Computed values

compound; symmetry; theory; remark; enthalpy of formation [eV atom⁻¹]
CdZn4S5; R3m; PBEsol; -; -0.8
Ba₂LaNbO₆; C2/m, monoclinic; SevenNet-0 (machine-learned potential); -; -3.0
Sc₂YN₃; I4/mmm, tetragonal; PBEsol; doubtful: it includes the strain energy of another functional's geometry; -2.0
SnSi3O8; C2; PBE; -; -2.3
Pt₂PdNiSi₄; Pm, monoclinic; LDA; doubtful: it includes the strain energy of another functional's geometry; -0.7
AlInGa2O6; P-3m1; PBEsol; -; -2.1
layered perovskite potassium tetrafluoronickelate(II); -; LDA; "not the ground state; doubtful: it includes the strain energy of another functional's geometry"; -2.5
ordered CrP₀.₅As₀.₅; Pmn2₁, orthorhombic; PBE; -; -0.3